DFT results

BePtV6 [Pm-3] by r2SCAN (remark: the magnetic order is undecided) => magnetic moment per atom 0.00 μB per atom
BiRhMg [F-43m] by r²SCAN+rVV10 => calculated band-gap energy 0.00 eV
ScTiB2O6 [P-1], (011) slab by r2SCAN => surface energy 1.03 J m-2
In2CaNaS4 [Imma] by r2SCAN => volume 22.2 Å³/atom